DFT results

Calculations on a t-HfO2 (110) slab in vacuum (P42/nmc, 6 cation layers) (indexed on a 3.6 × 3.6 × 5.2 Å cell, with 2 NH3 taken up on each face per 26 Å² cell) with r2SCAN+rVV10 (remark: not checked against measurements; it may have no barrier to the lower form; only metastable) yield a mean cation Bader charge in cation layer 2 (counted from the surface, mean of both faces) of 2.66 e and a mean cation Bader charge in cation layer 3 (counted from the surface, mean of both faces) of 2.67 e.